Simulation summary

Crystal	Space group	Case	expt.	Functional	Remark	E_surf [J/m^2]
(010)-oriented P4S4 surface	P21/c	-	-	r2SCAN+rVV10	-	0.16
(121)-oriented V5GaC2 surface	Immm	-	-	r²SCAN	-	2.67
CsAuTe2Se	C2/c	(110) surface	-	r2SCAN+rVV10	-	0.28
(011)-oriented La3In2 surface	Immm	-	-	r²SCAN	-	0.81
(01-12)-oriented Ba3SrNb2O9 surface	P-3m1	-	-	r²SCAN	may be polar	1.13
Sr2LuRuO6	P21/c	(11-1) surface	-	r²SCAN	-	1.25
(100)-oriented Pd2P2O7 surface	C2/c	-	-	r²SCAN	may be polar	1.41
(112)-oriented Ag2BeSnTe4 surface	I-42m	-	-	r2SCAN+rVV10	-	0.42
(102)-oriented TaCu surface	P4/nmm	-	-	r2SCAN+rVV10	-	2.59
(001)-oriented LaCuOSe surface	P4/nmm	-	-	r²SCAN	-	0.73
WN2	P6422	(10-12) surface	-	r²SCAN	may be polar	1.45
(021)-oriented Pb4Hf3TiO12 surface	Pm	-	-	r²SCAN	-	1.01
(211)-oriented Y2CdIn surface	Fm-3m	-	-	r²SCAN	-	1.12
HfZr2	P6/mmm	(11-21) surface	-	r²SCAN	-	2.03
MgCr2O4	Fd-3m	(310) surface	-	r2SCAN+U+rVV10	may be polar	2.29
(213)-oriented Dy5Zn3 surface	I4/mcm	-	-	r²SCAN	-	1.17
(213)-oriented CuInI4 surface	I-4	-	-	r2SCAN+rVV10	may be polar	0.27
(100)-oriented Al5Ge surface	Cmmm	-	-	r²SCAN	-	0.85
Lu4SnN3	P63/mmc	(10-12) surface	-	r²SCAN	-	1.60
(021)-oriented post-perovskite Fe2O3 surface	-	-	Fe2O3 (R-3c): mean surface energy 1.35 J/m² (300 K)	r2SCAN+U+rVV10	-	1.45
(110)-oriented CuCd2GaTe4 surface	I-42m	-	-	r2SCAN+rVV10	-	0.42
(111)-oriented Th2In surface	I4/mcm	-	-	r2SCAN+rVV10	-	1.38
(100)-oriented Ba2GaGeP surface	P21/m	-	-	r²SCAN	-	0.33
Ag2ZnSnSeS3	Cm	(001) surface	-	r²SCAN	may be polar	0.96